{"compound": "Ba₂Ir₂Zn₃Ga", "space_group": "Cm", "method": "r2SCAN", "4s orbital population per Ga atom (occupied states)": 1.5, "band center ε_4s − EF of occupied Ga states [eV]": -6.54, "4p orbital population per Ga atom (occupied states)": 2.6, "band center ε_4p − EF of occupied Ga states [eV]": -2.93}
{"compound": "Ca₃Si₄P₆", "space_group": "P2₁/m", "method": "r2SCAN", "3p orbital population per Si atom (occupied states)": 2.6, "3p orbital population per P atom (occupied states)": 4.2, "band center ε_3p − E_VBM of occupied P states [eV]": -2.94}
{"compound": "Rb3OBr", "space_group": "Pm-3m", "method": "r2SCAN+rVV10", "4p orbital population per Rb atom (occupied states)": 6.0, "band center ε_4p − E_VBM of occupied Rb states [eV]": -11.82, "2p orbital population per O atom (occupied states)": 5.4, "band center ε_2p − E_VBM of occupied O states [eV]": -0.61, "4p orbital population per Br atom (occupied states)": 5.7, "band center ε_4p − E_VBM of occupied Br states [eV]": -4.37}
{"compound": "T′-La-438", "method": "r2SCAN+U", "5d orbital population per La atom (occupied states)": 1.2, "band center ε_5d − E_VBM of occupied La states [eV]": -3.52, "4f orbital population per La atom (occupied states)": 0.2, "band center ε_4f − E_VBM of occupied La states [eV]": -2.52, "3d orbital population per Ni atom (occupied states)": 8.5, "band center ε_3d − E_VBM of occupied Ni states [eV]": -2.61}
{"compound": "RbLiInI₃", "space_group": "P2₁/m", "method": "r2SCAN+rVV10", "4p orbital population per Rb atom (occupied states)": 6.0, "band center ε_4p − E_VBM of occupied Rb states [eV]": -10.68, "5s orbital population per In atom (occupied states)": 1.9, "band center ε_5s − E_VBM of occupied In states [eV]": -2.56, "5p orbital population per In atom (occupied states)": 1.0, "5p orbital population per I atom (occupied states)": 5.5}
{"compound": "La2TiTaN5", "space_group": "Cmc21", "method": "r2SCAN", "5d orbital population per La atom (occupied states)": 1.4, "band center ε_5d − E_VBM of occupied La states [eV]": -2.62, "4f orbital population per La atom (occupied states)": 0.2, "band center ε_4f − E_VBM of occupied La states [eV]": -1.67, "3d orbital population per Ti atom (occupied states)": 2.2, "band center ε_3d − E_VBM of occupied Ti states [eV]": -2.74}
{"compound": "Y₈BTe₄Se₃", "space_group": "R3̄m", "method": "r2SCAN+rVV10", "4d orbital population per Y atom (occupied states)": 2.1, "band center ε_4d − EF of occupied Y states [eV]": -3.26, "2p orbital population per B atom (occupied states)": 2.7, "band center ε_2p − EF of occupied B states [eV]": -1.61, "5s orbital population per Te atom (occupied states)": 1.6, "band center ε_5s − EF of occupied Te states [eV]": -12.43}
{"compound": "C₂₄H₂₂N₄O₆", "space_group": "P1̄", "method": "r2SCAN+rVV10", "2p orbital population per C atom (occupied states)": 2.7, "band center ε_2p − E_VBM of occupied C states [eV]": -5.15, "1s orbital population per H atom (occupied states)": 0.6, "band center ε_1s − E_VBM of occupied H states [eV]": -6.57, "2p orbital population per O atom (occupied states)": 4.6, "band center ε_2p − E_VBM of occupied O states [eV]": -3.53}
{"compound": "YZrAs", "space_group": "P4/nmm", "method": "r2SCAN", "4p orbital population per As atom (occupied states)": 3.8, "band center ε_4p − EF of occupied As states [eV]": -3.72}
{"compound": "TiTa₂Te₆", "space_group": "C2/m", "method": "r2SCAN+rVV10", "5p orbital population per Te atom (occupied states)": 4.3, "band center ε_5p − EF of occupied Te states [eV]": -3.10}
{"compound": "Y2Rh12Ge7", "space_group": "P-6", "method": "r2SCAN", "4p orbital population per Ge atom (occupied states)": 2.7, "band center ε_4p − EF of occupied Ge states [eV]": -4.05}
{"compound": "Zr₂IrGe₂", "space_group": "P4/mbm", "method": "r2SCAN", "4p orbital population per Ge atom (occupied states)": 2.9, "band center ε_4p − EF of occupied Ge states [eV]": -4.21}
{"compound": "Ni14SiP", "space_group": "P4/mmm", "method": "r2SCAN", "3d orbital population per Ni atom (occupied states)": 8.8, "band center ε_3d − EF of occupied Ni states [eV]": -2.32, "3p orbital population per Si atom (occupied states)": 3.1, "band center ε_3p − EF of occupied Si states [eV]": -5.18, "3p orbital population per P atom (occupied states)": 3.8, "band center ε_3p − EF of occupied P states [eV]": -6.02}
{"compound": "La₅CoIn", "space_group": "P4/mmm", "method": "r2SCAN", "5s orbital population per In atom (occupied states)": 1.2, "band center ε_5s − EF of occupied In states [eV]": -5.27, "5p orbital population per In atom (occupied states)": 2.2, "band center ε_5p − EF of occupied In states [eV]": -1.27}
{"compound": "Ag₆Ga", "space_group": "R3̄m", "method": "r2SCAN", "4d orbital population per Ag atom (occupied states)": 9.8, "band center ε_4d − EF of occupied Ag states [eV]": -4.89, "4s orbital population per Ga atom (occupied states)": 1.5, "band center ε_4s − EF of occupied Ga states [eV]": -6.38, "4p orbital population per Ga atom (occupied states)": 2.7, "band center ε_4p − EF of occupied Ga states [eV]": -3.13}
{"compound": "BiMg2RhO6", "space_group": "R3", "method": "r2SCAN", "2p orbital population per O atom (occupied states)": 5.1, "band center ε_2p − E_VBM of occupied O states [eV]": -3.53}